According to r2SCAN, an In atom (bonded to 6 O; 3.45 Å from the defect) at an O vacancy holding one H (charge -1; as H on metal; the missing O was bonded to 2 In and 2 Zn; nearest metals In at 1.7 Å, Zn at 1.8 Å, In at 2.1 Å, Zn at 2.3 Å and Ga at 3.4 Å) in a-InGaZnO4 at a low density of 5.24 g/cm³ (remark: not checked against measurements; a learned potential made the glass; it may ionize in a larger cell; metals trap two of the electrons, and in HSE06 such forms are almost never as stable as charge +1; without the cell's charged background, about 0.2 eV higher per unit of positive charge; with the core hole its sign may differ) has an In 1s binding energy shift without final-state effects, relative to the In average in the defect-free film of 0.05 eV and an initial-state chemical shift of the In 1s XPS binding energy from the same atom's defect-free value of 0.04 eV.